crystal, space group, functional, volume per atom [Å³/atom]
Bi₃SbO₂S₄, "Cm, No. 8", r2SCAN, 23.7
Ag2HgSiSe4, Pmn21, PBEsol, 25.1
GaSn₂As (gallium tin arsenide), "I4̄2d, No. 122", BEEF-vdW, 31.2
Pd-Cu-Ag compound Pd₂Cu₂Ag₃, "Cm, No. 8", SOGGA, 14.4